DFT results

| formula | system | theory | remark | ¹¹⁵In quadrupolar coupling constant C_Q [MHz] |
|---|---|---|---|---|
| amorphous InGaZnO4 (cooled at 270 K/ps) | In atom (bonded to 5 O; to 6 O without the defect; 2.53 Å from the defect) at an O vacancy holding two H (charge 0; as two H on metals; the missing O was bonded to 2 In and 2 Ga; nearest metals Ga at 1.8 Å, In at 2.1 Å, Ga at 2.4 Å, In at 2.5 Å and In at 3.6 Å) | HSE06 on r2SCAN geometries | such values missed their lab check, which had only other elements; a learned potential made the glass | -176 |